Simulation summary

4H-SiC, interstitial oxygen next to the carbon self-interstitial, 4H polytype, charge +2, Cs symmetry, local vibrational mode: the 5th highest of 6 found about its light atoms, mostly of atoms other than the defect's C and O, in a phonon gap / r2SCAN meta-GGA (remark: its lab check passed, but had no case like this; further local modes may be missing) / harmonic isotope shift ν(¹³C) − ν(¹²C) for one C neighbor 1.39 Å from the defect's C -14.2 cm^-1